{"formula": "ordered Hf₀.₅Zr₀.₂₅Ti₀.₂₅N", "sg": "P2/m", "case": "O-for-N substitution (next to 3 Hf, 2 Ti and 1 Zr), with 12.5% oxygen", "xc": "SCAN", "average DOS within approximately ±0.4 eV of the Fermi level [states/eV per atom]": 0.311}
{"formula": "BaAl₄", "sg": "Immm", "case": "(100) biaxial strain, ε∥ = -3%", "xc": "DFT (PBEsol)", "average DOS within approximately ±0.4 eV of the Fermi level [states/eV per atom]": 0.300}
{"formula": "MoVS₂Se₂", "sg": "P3m1", "case": "neutral Se vacancy (next to 3 Mo), 24-atom supercell", "xc": "DFT-LDA", "average DOS within approximately ±0.4 eV of the Fermi level [states/eV per atom]": 0.513, "net spin magnetization integrated over the cell [μ_B]": 0.001, "maximum atom-resolved spin moment [μ_B]": 0.000}
{"formula": "Au₃In", "sg": "Fmmm", "xc": "DFT (PBEsol)", "average DOS within approximately ±0.4 eV of the Fermi level [states/eV per atom]": 0.282}
{"formula": "TaWMo2P4", "sg": "Pmm2", "case": "B substituting for P (next to 2 Mo and 4 Ta), 12.5% B", "xc": "r2SCAN meta-GGA", "average DOS within approximately ±0.4 eV of the Fermi level [states/eV per atom]": 0.351}
{"formula": "Hf₂ZrSe₄Te₂", "sg": "P3m1", "xc": "r2SCAN+D3(BJ)", "average DOS within approximately ±0.4 eV of the Fermi level [states/eV per atom]": 0.179}
{"formula": "Hf3ZrSn4Se16", "case": "sheet", "xc": "DFT (PBEsol)", "average DOS within approximately ±0.4 eV of the Fermi level [states/eV per atom]": 0.217, "mixing enthalpy ΔH_mix with respect to HfSnSe₄ and ZrSnSe₄ in the same 2D structure [meV atom⁻¹]": -0.007}
{"formula": "Na5NiSO2", "sg": "P4/mmm", "xc": "vdW-DF-C09", "remark": "doubtful", "average DOS within approximately ±0.4 eV of the Fermi level [states/eV per atom]": 0.322, "spin polarisation of the electronic states near the Fermi level [%]": -98.69}
{"formula": "ordered TiGe₀.₇₅Si₁.₂₅", "sg": "C2", "xc": "AM05", "average DOS within approximately ±0.4 eV of the Fermi level [states/eV per atom]": 0.371}
{"formula": "NbV₃O₈", "sg": "C2/m", "xc": "DFT (PBEsol)", "average DOS within approximately ±0.4 eV of the Fermi level [states/eV per atom]": 0.517, "spin polarisation of the electronic states near the Fermi level [%]": 83.06, "maximum atom-resolved spin moment [μ_B]": 1.025}
{"formula": "Zr2CN", "sg": "P4/mmm", "xc": "r2SCAN meta-GGA", "average DOS within approximately ±0.4 eV of the Fermi level [states/eV per atom]": 0.228}
{"formula": "A15 Nb₃Al", "case": "Zr-for-Nb substitution, with 16.7% zirconium", "xc": "DFT-LDA", "remark": "doubtful: the average over energy may be far from the value at the Fermi level itself, and can even change the other way", "average DOS within approximately ±0.4 eV of the Fermi level [states/eV per atom]": 1.313}
{"formula": "Hf₂CN", "sg": "P2/m", "case": "neutral Hf vacancy (site 4 of 4), 24-atom supercell", "xc": "r2SCAN meta-GGA", "average DOS within approximately ±0.4 eV of the Fermi level [states/eV per atom]": 0.144}
{"formula": "SrN₂", "sg": "I4/mmm", "case": "neutral N vacancy, 24-atom supercell", "xc": "r2SCAN meta-GGA", "average DOS within approximately ±0.4 eV of the Fermi level [states/eV per atom]": 0.520}
{"formula": "ScHfSi", "sg": "P63/mmc", "case": "neutral Sc vacancy, 36-atom cell", "xc": "DFT (PBEsol)", "average DOS within approximately ±0.4 eV of the Fermi level [states/eV per atom]": 0.843}
{"formula": "Ni₂B", "sg": "I4/mcm", "case": "neutral B vacancy, 24-atom supercell", "xc": "DFT (PBE)", "average DOS within approximately ±0.4 eV of the Fermi level [states/eV per atom]": 0.728}
{"formula": "ScRuP", "sg": "P-62m", "case": "neutral Ru vacancy, 27-atom cell", "xc": "DFT (PBE)", "average DOS within approximately ±0.4 eV of the Fermi level [states/eV per atom]": 0.357}
{"formula": "PtPdSi", "sg": "I4̄m2", "case": "Al-for-Si substitution, 1-in-8 replacement", "xc": "DFT (PBEsol)", "average DOS within approximately ±0.4 eV of the Fermi level [states/eV per atom]": 0.371}
{"formula": "Ru₃Pt", "sg": "P6̄m2", "case": "Ag-for-Ru substitution (site 3 of 4), 16.7% Ag-doped, under -1% (0001) epitaxial strain", "xc": "DFT (PBEsol)", "average DOS within approximately ±0.4 eV of the Fermi level [states/eV per atom]": 1.056}
{"formula": "ordered Sn₀.₅Ge₀.₅", "sg": "P4/nmm", "case": "As-for-Ge substitution, 1-in-16 replacement", "xc": "r2SCAN meta-GGA", "average DOS within approximately ±0.4 eV of the Fermi level [states/eV per atom]": 0.508}
{"formula": "ordered Nb₀.₅Ta₀.₅Al₃", "sg": "Cmmm", "case": "Ge-for-Al substitution (site 2 of 3), 1-in-24 replacement", "xc": "DFT (PBEsol)", "average DOS within approximately ±0.4 eV of the Fermi level [states/eV per atom]": 0.215}
{"formula": "Ag₆InSn", "sg": "P4/mmm", "xc": "r2SCAN+D3(BJ)", "average DOS within approximately ±0.4 eV of the Fermi level [states/eV per atom]": 0.310}
{"formula": "TaSiC₂", "sg": "P3m1", "xc": "DFT (PBE)", "average DOS within approximately ±0.4 eV of the Fermi level [states/eV per atom]": 0.406}
{"formula": "In₂Ga₄P₃Sb₃", "sg": "Pmm2", "case": "neutral Sb vacancy (site 2 of 2), 24-atom supercell", "xc": "PBE+D4", "average DOS within approximately ±0.4 eV of the Fermi level [states/eV per atom]": 0.188}
{"formula": "FeCoPdNi", "sg": "Pmmm", "xc": "WC", "average DOS within approximately ±0.4 eV of the Fermi level [states/eV per atom]": 0.793, "spin polarisation of the electronic states near the Fermi level [%]": -54.09, "maximum atom-resolved spin moment [μ_B]": 2.871}
{"formula": "fcc Pt", "case": "substitutional Ni atom, with 3.7% nickel", "xc": "DFT (PBEsol)", "average DOS within approximately ±0.4 eV of the Fermi level [states/eV per atom]": 1.550}
{"formula": "LaFe4P12", "sg": "Im-3", "case": "neutral P-on-Fe antisite, 34-atom cell", "xc": "rVV10", "remark": "doubtful: the average over energy may be far from the value at the Fermi level itself, and can even change the other way", "average DOS within approximately ±0.4 eV of the Fermi level [states/eV per atom]": 0.139}
{"formula": "CsCl-type TiFe", "case": "Ru-for-Fe substitution, 1-in-16 replacement", "xc": "r2SCAN meta-GGA", "average DOS within approximately ±0.4 eV of the Fermi level [states/eV per atom]": 0.266}
{"formula": "WMoGeSi3", "sg": "P4mm", "case": "neutral Si-on-W antisite, 24-atom cell", "xc": "DFT-LDA", "average DOS within approximately ±0.4 eV of the Fermi level [states/eV per atom]": 0.283}
{"formula": "TaMoS4", "sg": "P-3m1", "case": "P substituting for S (site 1 of 4), 1 in 24", "xc": "rev-vdW-DF2", "remark": "doubtful: the average over energy may be far from the value at the Fermi level itself, and can even change the other way", "average DOS within approximately ±0.4 eV of the Fermi level [states/eV per atom]": 0.334}
{"formula": "ζ′-Au₅Sn", "case": "neutral antisite Sn on the Au sublattice (next to 9 Au and 3 Sn), 24-atom supercell", "xc": "DFT-LDA", "remark": "doubtful", "average DOS within approximately ±0.4 eV of the Fermi level [states/eV per atom]": 0.298}
{"formula": "NbMoS4", "case": "As substituting for S (next to 2 Mo and 1 Nb) in a sheet, 4.17% As", "xc": "DFT (PBEsol)", "remark": "doubtful: the average over energy may be far from the value at the Fermi level itself, and can even change the other way", "average DOS within approximately ±0.4 eV of the Fermi level [states/eV per atom]": 0.487}